Computed values

With DFT (PBEsol), we obtain for a (10-10) slab of GaSb (about 8 Å thick, with P for the outermost Sb) an ionization potential (IP) of 5.3 eV. With DFT (PBEsol), we obtain for Cl_O (site 3 of 3) in ordered Ge0.25Sn0.75O2 in Immm, No. 71 (1 in 16) (remark: doubtful: it includes the strain energy of another functional's geometry) an energy of substitution of 3.7 eV. With rev-vdW-DF2, we obtain for a CCsNS(1 0 0) slab in Pnma, No. 62 (7.9 Å film) an ionization potential (IP) of 5.3 eV. With PET-MAD-S 1.6 (machine-learned potential), we obtain for CNTaTi in R3m, No. 160 a cell volume per atom of 10 Å3/atom. Calculations on Nb_Ta in A15 SnTa3 (1 in 24) with WC (remark: doubtful: it includes the strain energy of another functional's geometry) yield an energy of substitution of -0.2 eV. Calculations on the (11-20) surface of TiNbAlC in P-3m1 (7.7 Å film) with DFT (PBEsol) yield an E_vac − EF of 3.5 eV. With rigid-ion Morse (force field), we obtain for Zn2Ni2TiSiO8 in Imm2 an incompressibility of 177 GPa. With r2SCAN+SOC, we obtain for a C5Mo6(1 1 0) slab in C2/m, No. 12 (13.2 Å film) (remark: doubtful: it includes the strain energy of another functional's geometry) a surface formation energy of 1.7 J/m2. With DFT (PBEsol), we obtain for Co2Ni2Pd3Pt in Amm2, No. 38 a mean interatomic distance between palladium and its 12 nearest neighbouring atoms of 2.622 Å. With HSEsol, we obtain for a PtSiTi(1 1 0) slab in F-43m, No. 216 (10.4 Å film) (remark: doubtful: the step to a band edge, which was taken from another method's bands, may not hold here) an ionization potential (IP) of 4.5 eV. Calculations on Al3As5GaIn2Sb in Cm, No. 8 with mBJ yield an effective mass of electrons of 0.11 m_0. Calculations on Sc substituting for Zr in ZrO2 in P42/nmc (1 in 8) with DFT (PBEsol) (remark: doubtful) yield a net μ_spin per cell of 0.264 μ_B and a maximum site-projected spin moment of 0.020 μ_B. Calculations on a two-dimensional crystal of Hf3S2Se2Te2 with r2SCAN meta-GGA yield an E_vac − EF of 5.0 eV. With DFT (PBE), we obtain for a CdHgSSe(11-20) slab in R3m, No. 160 (4.3 Å film) an ionization potential (IP) of 5.7 eV. With PBE+D4, we obtain for a CsCl-type IK(1 1 0) slab (9.2 Å film) (remark: doubtful: it includes the strain energy of another functional's geometry) a surface formation energy of 0.2 J/m2. When IK (Fm-3m) is measured, the surface energy is 0.139 J/m² ((001) face, extrapolated to 0 K, cleavage or contact angle). Calculations on the (100) surface of Sr2ZrTiO6 in I4/m (8.4 Å film) with PET-MAD-S 1.6 (machine-learned potential) yield a surface formation energy of 1.2 J/m2. Calculations on a two-dimensional crystal of S2Se2SnTa in P2/m, No. 10 (1 layer) with PBE+D3(BJ) yield an E_vac − EF of 5.3 eV. Calculations on ordered In0.75Ga0.25P in P-43m, No. 215 with PBE+D3 yield a cell volume per atom of 25 Å3/atom. With HSE06@PBE, we obtain for a two-dimensional crystal of ordered InTe0.5Se0.5 a calculated Eg of 1.7 eV. With PET-OMat-S (machine-learned potential), we obtain for the (11-20) surface of Fe2SeTe in P-6m2 (4.0 Å film) a surface formation energy of 0.1 J/m2. Calculations on a two-dimensional crystal of ordered Mo0.5W0.5Se2 in C2/m, No. 12 (2 layers) with rev-vdW-DF2 yield an ionization potential (IP) of 5.0 eV. Calculations on Sn_As in AsCuO6Sr2 in Fm-3m, No. 225 (1 in 4) with SevenNet-0 (machine-learned potential) yield an energy of substitution of 0.6 eV. Calculations on InGa3Sb4 in Amm2 with r2SCAN meta-GGA yield a lattice parameter a of 4.413 Å, a b of 8.835 Å and a lattice constant c of 12.49 Å. Calculations on the (11-20) surface of GaVC2 in P63mc (8.3 Å film) with HSE06 hybrid DFT yield an electron affinity of 3.8 eV. Calculations on ordered CdS0.5Se0.5 in R3m, No. 160 with DFT (PBE) yield a lattice parameter a of 4.288 Å and a lattice constant c of 21.04 Å. With DFT (PBEsol), we obtain for a Heusler AlMn2V(1 1 0) slab in Fm-3m, No. 225 (4.1 Å film) (remark: doubtful) a surface formation energy of 2.6 J/m2. Calculations on a CdPbSSe(11-20) slab in R3m, No. 160 (8.5 Å film) with BLYP (remark: doubtful: it includes the strain energy of another functional's geometry) yield a surface formation energy of 0.2 J/m2. Calculations on an α-Ga2O3(10-11) slab in R-3c, No. 167 (6.2 Å film) with MACE-MPA-0 (machine-learned potential) yield a surface formation energy of 0.6 J/m2. Calculations on a (001) slab of AgAu4 (about 7 Å thick ({110} on the underlying cubic axes), with Pt for the outermost Au) with r2SCAN meta-GGA yield an E_vac − EF of 5.2 eV. With DFT (PBEsol), we obtain for an ordered W0.5Mo0.5(1 0 0) slab in Cmmm, No. 65 (4.7 Å film) a calculated Eg of 0.0 eV. With MACE-MPA-0+D3(BJ) (machine-learned potential), we obtain for a neutral Li interstitial in wurtzite MgO in P63mc (48-atom cell, O-rich) a defect formation energy of 0.0 eV. Calculations on Ta substituting for Hf in SrHfO3 in Pnma (1 in 8) with DFT (PBEsol) yield an energy of substitution of 2.8 eV.